Simulation summary

Task: estimate the r²SCAN result for an As vacancy near the Al2O3/cation-terminated In0.5Ga0.5As(001) interface (2.0 Å into In0.5Ga0.5As from interface 1 (cation-terminated top (001) face of In0.5Ga0.5As, in contact with Al2O3)) (remark: one site in one model; one charge is only metastable; the same calculation in HSE06 missed its lab check).
Answer: defect transition level (+3/+2) above E_V of In0.5Ga0.5As -0.05 eV

Task: estimate the HSE result for an As-vacancy defect near the interface of pseudomorphically strained In0.5Ga0.5As on InP(001) (0.8 angstroms inside the In0.5Ga0.5As from interface 1) (remark: one site in one model; one charge is only metastable; this method missed its lab check).
Answer: defect transition level (-1/-2) above E_V of In0.5Ga0.5As 1.10 eV and defect transition level (-2/-3) above E_V of In0.5Ga0.5As 1.24 eV